According to Boltzmann equation in the hybrid HSE06, delafossite copper gallium oxide (R-3m, rhombohedral) has a fractional contribution of the wave-like channel to κph at T = 300 K (BTE, HSE06 force constants) of 0.52 %, a ratio of maximum to minimum directional lattice thermal conductivity at 300 K from the Boltzmann transport equation with HSE06 of 1.84, a lattice contribution to the thermal conductivity at 300 K, minimized over direction (Boltzmann equation, HSE06 hybrid functional) of 24.32 W m⁻¹ K⁻¹, an avg. phonon linewidth/frequency (300 K, BTE, HSE06) of 1.52 % and an average lattice thermal conductivity at 300 K (HSE06) of 31.14 W m⁻¹ K⁻¹.